r²SCAN+rVV10 run on Y4CTe3 in Cmmm, orthorhombic finished: 450 nm reflectance = 26 %, 550 nm reflectance = 28 %, 633 nm reflectance = 33 %, 650 nm reflectance = 33 %
r²SCAN+U run on RuMnCaO6 in P312, trigonal finished: 450 nm reflectance = 24 %, 550 nm reflectance = 30 %, 633 nm reflectance = 31 %, 650 nm reflectance = 30 %
r2SCAN run on Ga2Pd8P in P4/mmm, tetragonal finished: 450 nm reflectance = 59 %, 550 nm reflectance = 65 %, 633 nm reflectance = 65 %, 650 nm reflectance = 65 %
r2SCAN run on SnCu3La2 in Fmmm, orthorhombic finished: 450 nm reflectance = 46 %, 550 nm reflectance = 51 %, 633 nm reflectance = 56 %, 650 nm reflectance = 56 %